DFT-r2SCAN gives the (211) surface of Al2SiTe [I-42d] a surface energy of 0.8 J m⁻². DFT-r2SCAN gives a (31-1) slab of Pd<sub>4</sub>Fe<sub>3</sub> [C2/m] a surface energy of 1.6 J m⁻². DFT-r2SCAN gives a (310) slab of TiHf<sub>4</sub>C<sub>5</sub> [I4/m] a surface energy of 1.8 J m⁻². DFT-r2SCAN gives a (01-17) slab of Sn<sub>2</sub>Hf<sub>5</sub> [P-3m1] a surface energy of 1.6 J m⁻².